β-Ga$_{2}$O$_{3}$, clean (010) surface, ordered monolayer of the carboxylic acid C7H6O2 (R-COOH → RCOO* + H*, R = phenyl, H* on a surface anion), 4.37 × 10¹⁴ molecules/cm², 3 per cell | optB88-vdW on rev-vdW-DF2 geometries (remark: this kind of calculation missed its lab check; such changes were mostly too negative) | change in work function on coating (the step in the vacuum level, with no band bending) -2.16 eV
clean Al(111), ordered monolayer of the phosphonic acid C18H39O3P (R-PO(OH)2 → RPO3H* + ½ H2, R = octadecyl), 3.63 × 10¹⁴ molecules/cm², 1 per cell | BEEF-vdW on rev-vdW-DF2 geometries (remark: this kind of calculation missed its lab check; such changes were mostly too negative; a thicker slab binds a little more weakly) | change in work function on coating -1.61 eV
clean Ni(111), ordered monolayer of the sulfonic acid C12H26O3S (R-SO3H → RSO3* + ½ H2, R = dodecyl), 3.85 × 10¹⁴ molecules/cm², 1 per cell | BEEF-vdW on rev-vdW-DF2 geometries (remark: this kind of calculation missed its lab check; such changes were mostly too negative) | change in work function on coating -0.22 eV
clean Ir(111), ordered monolayer of the carboxylic acid C12H24O2 (R-COOH → RCOO* + ½ H2, R = undecyl), 5.24 × 10¹⁴ molecules/cm², 1 per cell | r2SCAN+rVV10 on rev-vdW-DF2 geometries (remark: this kind of calculation missed its lab check; such changes were mostly too negative) | change in work function on coating -2.30 eV
bare (110) surface of RuAl, ordered monolayer of the amine C6H7N (R-NH2 → RNH2*, R = phenyl), 3.99 × 10¹⁴ molecules/cm², 2 per cell | rev-vdW-DF2 (remark: this kind of calculation missed its lab check; r2SCAN+rVV10's magnetism here may be an artefact; such changes were mostly too negative) | change in work function on coating -1.93 eV
bare tetragonal SrTiO3(001), SrO-ended, ordered monolayer of the alcohol C10H5F17O (R-OH → RO* + H*, R = 1H,1H,2H,2H-perfluorodecyl, H* on a surface anion), 3.3 × 10¹⁴ molecules/cm², 1 per cell | r2SCAN+rVV10 on rev-vdW-DF2 geometries (remark: this kind of calculation missed its lab check; such changes were mostly too negative) | change in work function on coating (the step in the vacuum level, with no band bending) 2.51 eV
H-capped Si(110) (every first-layer Si bearing a single H), ordered monolayer of the alkyne C14H26 (Si-H* + R-C≡CH → Si-CH=CHR*, R = dodecyl), 4.79 × 10¹⁴ molecules/cm², 2 per cell | r2SCAN+rVV10 on rev-vdW-DF2 geometries (remark: this kind of calculation missed its lab check; such changes were mostly too negative) | change in work function on coating (the step in the vacuum level, with no band bending) -1.09 eV
clean rutile SnO$_{2}$(110) slab, ordered monolayer of the thiol C12H10S (R-SH → RS* + H*, R = biphenyl-4-yl, H* on a surface anion), 2.33 × 10¹⁴ molecules/cm², 1 per cell | r2SCAN+rVV10 on rev-vdW-DF2 geometries (remark: this kind of calculation missed its lab check; sensitive to the slab's thickness; such changes were mostly too negative) | change in work function on coating (the step in the vacuum level, with no band bending) -1.26 eV
bare (10$\bar{1}$0) surface of AlN, ordered monolayer of the phosphonic acid C4H11O3P (R-PO(OH)2 → RPO3H* + H*, R = butyl, H* on a surface anion), 2.59 × 10¹⁴ molecules/cm², 2 per cell | r2SCAN+rVV10 on rev-vdW-DF2 geometries (remark: this kind of calculation missed its lab check; such changes were mostly too negative; protons moved, so the layer isn't quite the equation's product) | change in work function on coating (the step in the vacuum level, with no band bending) 1.04 eV
bare rutile TiO2(110), ordered monolayer of the phosphonic acid C12H24F3O3P (R-PO(OH)2 → RPO3H* + H*, R = 12,12,12-trifluorododecyl, H* on a surface anion), 2.61 molecules per nm², 1 per cell | optB88-vdW on rev-vdW-DF2 geometries (remark: this kind of calculation missed its lab check; sensitive to the slab's thickness; such changes were mostly too negative) | change in work function on coating (the step in the vacuum level, with no band bending) -0.89 eV
bare GaN(10-10), ordered monolayer of the phosphonic acid C11H26NO3P (R-PO(OH)2 → RPO3H* + H*, R = 11-aminoundecyl, H* on a surface anion), 3.04 molecules per nm², 1 per cell | rev-vdW-DF2 (remark: this kind of calculation missed its lab check; such changes were mostly too negative; protons moved, so the layer isn't quite the equation's product) | change in work function on coating (the step in the vacuum level, with no band bending) -0.26 eV
pristine α-Al$_{2}$O$_{3}$(1$\bar{1}$02), ordered monolayer of the thiol C10H5F17S (R-SH → RS* + H*, R = 1H,1H,2H,2H-perfluorodecyl, H* on a surface anion), 3.08 × 10¹⁴ molecules/cm², 3 per cell | BEEF-vdW on rev-vdW-DF2 geometries (remark: this kind of calculation missed its lab check; such changes were mostly too negative) | change in work function on coating (the step in the vacuum level, with no band bending) 1.24 eV
bare (100) surface of TiN, ordered monolayer of the sulfonic acid C18H38O3S (R-SO3H → RSO3* + ½ H2, R = octadecyl), 3.2 × 10¹⁴ molecules/cm², 2 per cell | r2SCAN+rVV10 on rev-vdW-DF2 geometries (remark: this kind of calculation missed its lab check; such changes were mostly too negative) | change in work function on coating 0.67 eV
bare (110) surface of NiAl, ordered monolayer of the amine C6H7N (R-NH2 → RNH2*, R = phenyl), 3.46 × 10¹⁴ molecules/cm², 2 per cell | BEEF-vdW on rev-vdW-DF2 geometries (remark: this kind of calculation missed its lab check; such changes were mostly too negative) | change in work function on coating -1.91 eV
clean Ru(10$\bar{1}$0), ordered monolayer of the thiol C4H10S (R-SH → RS* + ½ H2, R = butyl), 4.36 × 10¹⁴ molecules/cm², 1 per cell | rev-vdW-DF2 (remark: this kind of calculation missed its lab check; such changes were mostly too negative) | change in work function on coating -1.11 eV
clean Cu(110), ordered monolayer of the carboxylic acid C13H26O2 (R-COOH → RCOO* + ½ H2, R = dodecyl), 5.58 × 10¹⁴ molecules/cm², 1 per cell | r2SCAN+rVV10 on rev-vdW-DF2 geometries (remark: this kind of calculation missed its lab check; such changes were mostly too negative; a thicker slab binds a little more weakly) | change in work function on coating -0.05 eV
(0001) face of 4H-SiC fully covered with OH, one on each surface Si atom, ordered monolayer of the silanetriol C11H24O3Si (O-H* + R-Si(OH)3 → O-Si(OH)2R* + H2O, R = undec-10-enyl), 4.88 × 10¹⁴ molecules/cm², 2 per cell | r2SCAN+rVV10 on rev-vdW-DF2 geometries (remark: this kind of calculation missed its lab check; on the hexagonally stacked one of this polytype's two terraces; such changes were mostly too negative; the silanes aren't cross-linked; the uncoated slab has two close forms, which differ in work function) | change in work function on coating (the step in the vacuum level, with no band bending) 0.30 eV
clean Ti(0001), ordered monolayer of the thiol C6H6S (R-SH → RS* + ½ H2, R = phenyl), 3.85 × 10¹⁴ molecules/cm², 2 per cell | optB88-vdW on rev-vdW-DF2 geometries (remark: this kind of calculation missed its lab check; r2SCAN+rVV10's magnetism here may be an artefact; such changes were mostly too negative; noisy by about 0.05 eV; a ring has leant over, and binds through its carbons; a packing with broken molecules is lower, so the layer may not last; without spin, though the layer may be magnetic) | change in work function on coating -1.41 eV
bare (100) surface of TiC, ordered monolayer of the thiol C4H10S (R-SH → RS* + ½ H2, R = butyl), 3.57 × 10¹⁴ molecules/cm², 1 per cell | rev-vdW-DF2 (remark: this kind of calculation missed its lab check; such changes were mostly too negative) | change in work function on coating -1.76 eV
clean Ta(110), ordered monolayer of the alkyne C14H26 (R-C≡CH → RCC* + ½ H2, R = dodecyl), 5.21 × 10¹⁴ molecules/cm², 2 per cell | BEEF-vdW on rev-vdW-DF2 geometries (remark: this kind of calculation missed its lab check; such changes were mostly too negative) | change in work function on coating -0.83 eV
clean Au(111), ordered monolayer of the carboxylic acid C3H6O2 (R-COOH → RCOO* + ½ H2, R = ethyl), 5.49 × 10¹⁴ molecules/cm², 2 per cell | rev-vdW-DF2 (remark: this kind of calculation missed its lab check; such changes were mostly too negative; without the herringbone reconstruction) | change in work function on coating -0.90 eV
hydroxylated monoclinic ZrO2(-111), with 4.5 bridging OH per nm², ordered monolayer of the silanetriol C4H12O3Si (O-H* + R-Si(OH)3 → O-Si(OH)2R* + H2O, R = butyl), 2.25 molecules per nm², 1 per cell | BEEF-vdW on rev-vdW-DF2 geometries (remark: this kind of calculation missed its lab check; such changes were mostly too negative; the silanes aren't cross-linked; protons moved, so the layer isn't quite the equation's product; includes a rearrangement of the surface) | change in work function on coating (the step in the vacuum level, with no band bending) -0.66 eV
bare RuO2(110), ordered monolayer of the thiol C18H38S (R-SH → RS* + H*, R = octadecyl, H* on a surface anion), 3.4 molecules per nm², 2 per cell | r2SCAN+rVV10 on rev-vdW-DF2 geometries (remark: this kind of calculation missed its lab check; r2SCAN+rVV10's magnetism here may be an artefact; such changes were mostly too negative; without spin, though the layer may be magnetic) | change in work function on coating -0.87 eV
clean Pd(111), ordered monolayer of the carboxylic acid C11H5F17O2 (R-COOH → RCOO* + ½ H2, R = 1H,1H,2H,2H-perfluorodecyl), 3.05 × 10¹⁴ molecules/cm², 1 per cell | rev-vdW-DF2 (remark: this kind of calculation missed its lab check; r2SCAN+rVV10's magnetism here may be an artefact; such changes were mostly too negative) | change in work function on coating 0.58 eV
bare Rh(111), ordered monolayer of the carboxylic acid C5H10O2 (R-COOH → RCOO* + ½ H2, R = butyl), 4.02 molecules per nm², 1 per cell | optB88-vdW on rev-vdW-DF2 geometries (remark: this kind of calculation missed its lab check; such changes were mostly too negative; noisy by about 0.05 eV) | change in work function on coating -1.52 eV
clean hexagonal La$_{2}$O$_{3}$(0001), ordered monolayer of the phosphonic acid C8H19O3P (R-PO(OH)2 → RPO3H* + H*, R = octyl, H* on a surface anion), 4.99 × 10¹⁴ molecules/cm², 2 per cell | r2SCAN+rVV10 on rev-vdW-DF2 geometries (remark: this kind of calculation missed its lab check; such changes were mostly too negative; protons moved, so the layer isn't quite the equation's product; includes a rearrangement of the surface) | change in work function on coating (the step in the vacuum level, with no band bending) -0.02 eV
bare Co(0001), ordered monolayer of the phosphonic acid C6H6F9O3P (R-PO(OH)2 → RPO3H* + ½ H2, R = 1H,1H,2H,2H-perfluorohexyl), 3.81 molecules per nm², 2 per cell | rev-vdW-DF2 (remark: this kind of calculation missed its lab check; such changes were mostly too negative) | change in work function on coating -0.32 eV
clean Ag(111), ordered monolayer of the amine C18H39N (R-NH2 → RNH2*, R = octadecyl), 4.63 × 10¹⁴ molecules/cm², 1 per cell | r2SCAN+rVV10 on rev-vdW-DF2 geometries (remark: this kind of calculation missed its lab check; such changes were mostly too negative) | change in work function on coating -2.46 eV
clean Re(0001), ordered monolayer of the thiol C4H10S (R-SH → RS* + ½ H2, R = butyl), 3.81 × 10¹⁴ molecules/cm², 1 per cell | r2SCAN+rVV10 on rev-vdW-DF2 geometries (remark: this kind of calculation missed its lab check; such changes were mostly too negative) | change in work function on coating -2.21 eV
clean Pt(111), ordered monolayer of the amine C18H39N (R-NH2 → RNH2*, R = octadecyl), 5 × 10¹⁴ molecules/cm², 1 per cell | r2SCAN+rVV10 on rev-vdW-DF2 geometries (remark: this kind of calculation missed its lab check; such changes were mostly too negative) | change in work function on coating -3.75 eV
bare (100) surface of ZrN, ordered monolayer of the amine C4H11N (R-NH2 → RNH2*, R = butyl), 4.77 × 10¹⁴ molecules/cm², 1 per cell | r2SCAN+rVV10 on rev-vdW-DF2 geometries (remark: this kind of calculation missed its lab check; such changes were mostly too negative) | change in work function on coating -1.21 eV
bare Mo(110), ordered monolayer of the sulfonic acid C6H6O3S (R-SO3H → RSO3* + ½ H2, R = phenyl), 3.58 molecules per nm², 1 per cell | BEEF-vdW on rev-vdW-DF2 geometries (remark: this kind of calculation missed its lab check; such changes were mostly too negative) | change in work function on coating -2.59 eV